Computed values

Within r²SCAN, As3 B4 Ga1 P1 Sb1 (space group P1) is found to have a longest distance from Sb to its first shell of neighbours of 2.292 Å.
Within HSE, CaTl2Bi2 (space group Cmcm) (remark: doubtful) is found to have a density of states within about 0.2 eV of the Fermi level of 0.407 states/eV per atom.
Within PET-OMAD-S (machine-learned potential), Ca1 Co1 Ge1 (space group Pnma) (at 6 GPa) is found to have a volume of 16 Å³ per atom.
Co2 Fe1 Pd1 (space group P4/mmm) (cell parameters taken from FeCo$_2$Ni) was studied in GGA-PBEsol, where its net magnetic moment equals 1.5 μB per atom.
Within GGA-PBEsol, Ag2 Ba1 Pd1 (space group Cmcm) ((100) in-plane biaxial strain of -0.8%) is found to have a volume of 24 Å³ per atom.
Mg3 Se4 Te2 Zn3 (space group P3m1) was studied in PET-OMAD-S+D3(BJ) (machine-learned potential), where its volume equals 25 Å³ per atom.
Within G0W0+BSE, beta-acetonitrile (ethanenitrile) (at 6 GPa) is found to have a binding energy of the lowest direct exciton of 2.419 eV, an energy of the lowest bright exciton of 7.676 eV and a refractive index at 589 nm with excitons of 1.681.
Ag2 Gd1 In1 (space group P4/mmm) (ordered, space group P4/mmm, 67% unlike pairs) was studied in r²SCAN, where its density of states within about 0.4 eV of the Fermi level equals 0.510 states/eV per atom, its spin polarisation near the Fermi level equals 12.61 % and its largest spin moment on one atom equals 7.022 μB.